Calculated properties

Compound; Space group; System; Theory; Remark; Result
amorphous multicomponent oxide with In, Ga and Zn cations in a mole ratio of 2:1:2; -; "In atom (neighbours O at 2.16, 2.22, 2.27 and 2.30 Å; nearest metal In at 3.10 Å; 3.08 Å from the defect) with the most spin in its sphere at an O vacancy holding one H (charge 0; as H on metal; the missing O was bonded to 1 In and 3 Zn; nearest metals Zn at 1.8 Å, Zn at 2.3 Å, Zn at 2.3 Å, In at 3.1 Å and Zn at 3.6 Å)"; r2SCAN; "a learned potential made the glass; this form is never the stable one in HSE06"; "net s spin on the atom (in its PAW sphere) 0.175 electrons; net p spin on the atom (in its PAW sphere) 0.087 electrons; net d spin on the atom (in its PAW sphere) -0.001 electrons"
the reaction Co(CO)4* → Co(CO)3* + CO* on Si-terminated CoSi2(111) precovered with 3.6 CO per nm²; -; 1.12 nm² cell; rev-vdW-DF2; "this method missed its lab check on clean surfaces' barriers; the barrier may be far too high, as the top wasn't joined to the reactant; no saddle, as the path falls straight to the products"; "energy of the proposed path's top above the adsorbed reactant 0.43 eV; energy of the proposed path's top relative to the gas-phase reactant -1.30 eV"
In-Ga-O in the amorphous phase (In:Ga at. ratio 1:5); -; "O atom (bonded to 1 In and 2 Ga; 3.62 Å from the defect) at an O vacancy holding two H (charge 0; as two H on metals; the missing O was bonded to 3 Ga; nearest metals Ga at 2.0 Å, Ga at 2.1 Å, Ga at 2.5 Å, Ga at 3.4 Å and In at 3.5 Å)"; r2SCAN; "not checked against measurements; a learned potential made the glass; with the core hole its sign may differ"; "initial-state O 1s binding-energy shift (relative to its element's mean in the defect-free film) -0.10 eV; initial-state O 1s binding-energy shift (relative to the same atom without the defect) -0.05 eV"
Ga-Zn-O in the amorphous phase (Ga:Zn at. ratio 1:2); -; "O atom (bonded to 1 Ga and 3 Zn; 3.44 Å from the defect) at interstitial H (charge -1; as a hydroxyl; nearest metals Zn at 2.2 Å, Zn at 2.4 Å, Zn at 2.4 Å, Zn at 2.5 Å and Zn at 2.6 Å)"; HSE06 on r²SCAN geometries; "such values missed their lab check; a learned potential made the glass; metals trap two of the electrons, and in HSE06 such forms are almost never as stable as charge +1; includes a lasting rearrangement of the glass"; quadrupole coupling C_Q of ¹⁷O 3.16 MHz
slab model of the monoclinic Hf0.5Zr0.5O2 (-111) surface (P21/c, free-standing, 6 cation layers); -; Hf–Zr alternating planes, no adsorbates, 2 In_Hf + 1 V_O / 44 Å², dopants in the outermost cation layer; r²SCAN+rVV10; "not checked against measurements; the k-mesh can miss a band edge"; "ionisation energy (face near the dopants) 6.25 eV; ionisation energy (far face) 6.83 eV; electron affinity (face near the dopants) 3.27 eV; electron affinity (far face) 3.86 eV; calculated band gap (counting any surface states) 2.98 eV"
the reaction HCN* → CN* + H* on Al/Co-terminated CoAl(110) precovered with 14.3 Al per nm²; -; 0.91 nm² cell; rev-vdW-DF2; this method missed its lab check on clean surfaces' barriers; "activation barrier from the adsorbed reactant 1.49 eV; reverse activation barrier from the separately adsorbed products 1.46 eV; energy of the transition state relative to the gas-phase reactant -0.22 eV; energy of the transition state less that on the clean surface, both relative to the gas 1.10 eV"
GaAs (110) surface, otherwise clean; -; reaction In(CH3)2* → InCH3* + CH3(g) (desorption of a radical) at a surface As atom, periodic surface cell, 1.35 nm²; rev-vdW-DF2//r²SCAN+rVV10; not checked against measurements; desorption energy 2.12 eV
ZnF2(110); -; ligand transfer F* + SnCl4 → Cl* + SnFCl3, which hands Cl to a top Zn atom (originally bonded to 5 F), 1.65 nm² cell; ωB97M-V//r²SCAN+rVV10; "r2SCAN+rVV10 missed its lab check on barriers; a higher saddle may lie on the way"; "activation barrier (from the adsorbed state) 0.17 eV; transition-state energy (relative to the separated reactants) -1.16 eV; reverse barrier (from the adsorbed products) 0.54 eV"
Si vacancy with added 3 H near the interface of SiO2 on Si0.75Ge0.25(001) strained to Si; -; depth in Si0.75Ge0.25 = 3.5 Å, relative to interface 1; HSE06; "one site in one model; this method missed its lab check"; transition level above valence band of Si0.75Ge0.25 (0/-1) 0.55 eV
HfO2; Pca21, #29; (N_{O}–Sc_{Hf}) defect complex, charge +1, spin 1/2, on the O site with 3 Hf at a mean 2.10 Å, about C1 symmetry, nucleus: Hf with 7 O at 2.05 to 2.41 Å, 3.22 Å from the atom with the most spin; DD-PBE0 on HSE06 geometries; "the electron may be partly the host's own; the isotropic part lacks core polarization"; "isotropic ¹⁷⁷Hf hyperfine coupling a 19.2 MHz; axial ¹⁷⁷Hf hyperfine coupling b (A∥ = a + 2b) 1.98 MHz"
reaction Rh(CH2CHCHCH2)(Cp)* → Rh(CH2CHCHCH)(Cp)* + H* on Rh(111); -; -; r²SCAN+rVV10//rev-vdW-DF2; "the same calculation in rev-vdW-DF2 missed its lab check; an adsorbate's ring lies on the surface, and has nearly left its metal; DFT didn't follow the whole path; the slab's lower magnetic state isn't used"; activation barrier from the adsorbed reactant 0.57 eV
MoSi2; I4/mmm, #139; point defect K_{Si}, element-rich limits at μi = μi(pure element) or where a vacancy formation energy reaches zero, other compounds neglected; RPBE on r²SCAN geometries; "not checked against measurements; may not be converged with the cell's size"; "solution energy (Mo-rich, K from bulk K) 6.02 eV; solution energy (Si-rich, K from bulk K) 6.71 eV"
N vacancy near the interface of Al0.25Ga0.75N strained in-plane to the GaN(0001) lattice; -; 4.2 Å into the GaN from interface 1, the Ga face, (0001), of GaN against Al0.25Ga0.75N, total charge +1, reaction: the N vacancy + H2 → 2 H on its cations; HSE06 + transition-state theory with a kT/h prefactor; "one path at one site in one model; not checked against measurements"; "log10 of the zero-point-corrected reverse rate per second (at 125 °C) -11.0; log10 of the zero-point-corrected reverse rate per second (at 400 °C) -1.0"
Ga-Zn-O in the amorphous phase (Ga:Zn at. ratio 2:1); -; "Ga atom (bonded to 4 O; 2.63 Å from the defect) at interstitial H (charge +1; as a hydroxyl; nearest metals Ga at 2.2 Å, Ga at 2.4 Å, Ga at 2.6 Å, Ga at 3.1 Å and Zn at 3.3 Å)"; HSE06 on r²SCAN geometries; "such values missed their lab check; a learned potential made the glass; the sign means little, as η is near 1"; quadrupole coupling C_Q of ⁷¹Ga 23.1 MHz
amorphous In-Ga oxide (In:Ga = 1:2); -; "interstitial H (charge 0; as H on metal; nearest metals Ga at 2.1 Å, Ga at 2.5 Å, In at 2.5 Å, Ga at 2.6 Å and Ga at 3.1 Å)"; HSE06; "not checked against measurements; a learned potential made the glass"; energy relative to the mean of the two neighbouring charge states (positive if this form is never stable, counting only the hydride at -1) 2.06 eV
zinc blende InP; F-43m, #216; (Cd_{In}–H_{i}) defect complex, charge 0, atom: P with 1 H at 1.41 Å and 3 In at 2.57 Å, 1.4 Å from the defect; PBEsol ΔSCF on r²SCAN geometries; "such values missed their lab check, which had only other elements; one k-point can split like atoms by about 0.3 eV"; core-level P 2p binding-energy shift (relative to the perfect crystal) 0.53 eV
Ge–O scission by HF2⁻(aq) in the Ge(OH)3-OSiH3 cluster representing the oxide of SiGe; -; 1 M etchant, 4 more waters treated explicitly, associative channel; ωB97M-V/SMD//B3LYP-D4; "this method missed its lab check; the change with temperature is unreliable"; "Gibbs energy barrier at 80 °C (largest rise from the reactants or any minimum reached first) 47.1 kJ/mol; log10 of the Eyring rate per bond in s⁻¹ (80 °C, 1 mol/L of etchant) 5.9"
β-Si3N4(0001) with 6.0 F and 6.0 NH per nm²; -; etch step (*N)2(*NH)SiF + Cl(g) → (*N)2SiClF + *NH• (Cl• breaking the Si-N back bond (to *NH), from the Si side), 1.50 nm² cell; HSE06-D3(BJ)//r²SCAN+rVV10; "this method missed its lab check on barriers; a higher saddle may lie on the way; a lower path may exist; any barrier to the etchant's arrival is left out; semilocal DFT tends to lower or remove radicals' barriers; the gas has taken charge in one state, which semilocal DFT tends to put too low; the saddle covers only a later part of the step; the saddle may be that of another motion"; "activation barrier (from the adsorbed state) 4.15 eV; overall barrier (largest rise from any state to a later one) 4.15 eV"
zeta-Nb2O5; -; point defect Cr_{i}, under the most favourable growth conditions for the dopant, Δμ_Cr = -1.45 eV relative to the elemental phase; r²SCAN with HSE06 band edges; "a lower state may be missing; an unsure finite-size correction; not checked against measurements"; "formation energy with Fermi level at valence band top (charge +6) -13.68 eV; formation energy with Fermi level at valence band top (charge +5) -12.74 eV; formation energy with Fermi level at valence band top (charge +4) -11.33 eV"
Nb substituted at the W position in non-crystalline Ru46W28N26; -; averaged over sites; RPBE on r²SCAN geometries; "not checked against measurements; a learned potential made the glass; only 2 sites gave a value"; substitution energy (against bulk Nb and bulk W) -1.16 eV
a free-standing (110) film of 8 cation layers cut from α-PbO2-type (Pbcn) GeO2; -; indexed on a 4.3 × 5.3 × 4.8 Å cell, bare; r²SCAN+rVV10; "not checked against measurements; the k-mesh can miss a band edge"; electron affinity (from the bulk band edge, mean of both faces) 5.53 eV
Si0.5Ge0.5(100)-(2×1), with one H on each dimer atom; -; etch step (*Ge)(*Si)(*SiH)Ge(OH) + H2O(g) → (*Si)(*SiH)Ge(OH)2 + *GeH (H2O breaking the Ge-Ge back bond), at the Ge that starts bonded to O at 1.81, Si at 2.40, Si at 2.47 and Ge at 2.45 Å, whose 2.45 Å bond breaks, 1.22 nm² cell; HSE06-D3(BJ)//r²SCAN+rVV10; "r2SCAN+rVV10 missed its lab check on barriers; one random arrangement of the alloy"; "activation barrier (from the adsorbed state) 1.91 eV; transition-state energy (relative to the separated reactants) 1.45 eV; reverse barrier 0.77 eV"
bixbyite Sc2O3; -; (N_{O}–N_{O}) defect complex, minimum-energy configuration at every charge state; DD-r²SCAN; "the supercell may bias an open shell's anisotropy; not checked against measurements"; "lowest principal value of the elastic dipole (positive if it expands the crystal) (charge +3, Fermi level at the valence band top) 8.1 eV; middle principal value of the elastic dipole (positive if it expands the crystal) (charge +3, Fermi level at the valence band top) 15.2 eV; highest principal value of the elastic dipole (positive if it expands the crystal) (charge +3, Fermi level at the valence band top) 18.2 eV"
A-La2O3; -; (Al_{La}–Sr_{La}) defect complex, charge -1, C1 but nearly Cs symmetry, local vibrational mode: the 2nd highest of 4, mostly of atoms other than the defect's Al; HSE06 at r²SCAN's lattice; its lab check passed, but had no case like this; harmonic wavenumber 666 cm-1
shorted capacitor of tetragonal (P4mm) BaTiO3 (001) between Ru(0001) electrodes; -; 11 cation planes thick, ending in TiO2, hcp Ru strained to fit the film, abrupt single-domain model, at the interface that the polarization points toward; r²SCAN+rVV10; not checked against measurements; "areal density of contacts from the film's O to the electrode's Ru 12.7 per nm²; shortest length of contacts from the film's O to the electrode's Ru 2.14 Å; mean length of contacts from the film's O to the electrode's Ru 2.22 Å; areal density of contacts from the film's Ti to the electrode's Ru 27.6 per nm²; shortest length of contacts from the film's Ti to the electrode's Ru 2.45 Å; mean length of contacts from the film's Ti to the electrode's Ru 2.97 Å"
Ta_Ir at the Σ5 (310)[001] STGB of CsCl-type IrAl; -; Γ = 1/0.85 atoms/nm²; r2SCAN; not checked against measurements; "Rice-Wang change in the work of separation per solute atom (negative if embrittling) (solute left where the cleavage finds it) 1.14 eV; change in the work of separation per area (solute left where the cleavage finds it) 0.21 J/m²; free-surface segregation energy from a substitutional site in bulk IrAl (negative if bound) (solute left where the cleavage finds it) -0.91 eV"
In-Ga-O in the amorphous phase (In:Ga at. ratio 2:1); -; "O atom (bonded to 3 In and 1 Ga; 3.78 Å from the defect) at an O vacancy holding one H (charge +1; as H on metal; the missing O was bonded to 4 In; nearest metals In at 2.0 Å, In at 2.2 Å, In at 2.3 Å, In at 2.6 Å and In at 3.6 Å)"; r2SCAN; "such values missed their lab check; a learned potential made the glass"; "quadrupole coupling C_Q of ¹⁷O -1.91 MHz; field-gradient asymmetry η 0.13"
the transition state of the gas-phase protolysis Nb(CH3)3Cl2 + HI → Nb(CH3)2Cl2I + CH4; -; singlet path; ωB97X-D3(BJ); -; "magnitude of the imaginary frequency 386 cm-1; Nb-H distance (additional bond between the two reactants) 2.16 Å; Nb-H Mayer bond order (additional bond between the two reactants) 0.13; total Hirshfeld charge on the first reactant's atoms 0.05 e"
amorphous InGaZnO4 (cooled at 270 K/ps); -; "O atom (bonded to 1 In, 1 Ga and 2 Zn; 2.87 Å from the defect) at an O vacancy holding one H (charge -1; as H on metal; the missing O was bonded to 1 In, 1 Ga and 2 Zn; nearest metals Ga at 1.7 Å, Zn at 1.9 Å, In at 2.1 Å, Zn at 2.2 Å and Zn at 3.4 Å)"; r2SCAN; "such values missed their lab check; a learned potential made the glass; metals trap two of the electrons, and in HSE06 such forms are almost never as stable as charge +1"; "quadrupole coupling C_Q of ¹⁷O 3.25 MHz; field-gradient asymmetry η 0.73"
gaseous AlH2(NHMe); -; name: dihydrido(methylamido)aluminium; binary-encounter-Bethe (BEB) theory on G0W0 levels//ωB97X-D3(BJ); not checked against measurements; "electron-impact ionization rate coefficient (Maxwellian electrons, kT = 2 eV) 2.8e-16 m³/s; electron-impact ionization rate coefficient (Maxwellian electrons, kT = 3 eV) 2.2e-15 m³/s; electron-impact ionization rate coefficient (Maxwellian electrons, kT = 5 eV) 1.4e-14 m³/s; electron-impact ionization rate coefficient (Maxwellian electrons, kT = 10 eV) 7.2e-14 m³/s"
amorphous In-Ga-Zn oxide (In:Ga:Zn = 2:3:1); -; "O atom (neighbours Ga at 1.82 Å (which has 4 O), Ga at 1.93 Å (5 O), In at 2.19 Å (5 O), Zn at 2.31 Å (5 O); 2.58 Å from the defect) at an O vacancy (charge +2; the missing O was bonded to 2 In, 1 Ga and 1 Zn; nearest metals In at 2.3 Å, Zn at 2.3 Å, In at 2.9 Å, Ga at 2.9 Å and Ga at 3.4 Å)"; LAK ΔSCF on r²SCAN geometries; "not checked against measurements; a learned potential made the glass; without the cell's charged background, about 0.2 eV higher per unit of positive charge"; core-level O 1s binding-energy shift (relative to its element's mean in the defect-free film) -0.07 eV
otherwise clean Ge(001)-2×1, strained by −1.5% in its plane; -; "reaction SiH2Cl* → SiHCl* + H* (decomposition of an adsorbed fragment; the group's H moves to a surface Ge atom that is three or more bonds from its site, and its Si atom bonds to a surface Ge atom that is two bonds from its site) at the two atoms of one dimer (Ge-SiH2Cl and Ge-Cl), 2.48 nm² cell"; RPBE//r²SCAN+rVV10; "r2SCAN+rVV10 missed its lab check on barriers; a higher saddle may lie on the way; a lower path may exist; a state with two lone dangling bonds may have a lower, spin-polarized form; other bonds change too; the reference surface relaxed to a lower form; the surface rearranged as it relaxed"; "activation barrier 1.72 eV; reverse barrier 1.08 eV"